{"formula": "AlZr₂ScC", "sg": "P4/mmm, No. 123", "xc": "r²SCAN", "electrons per atom (filled shells, C 2p)": 3.4, "band centre from the Fermi level (filled shells, C 2p) [eV]": -3.25}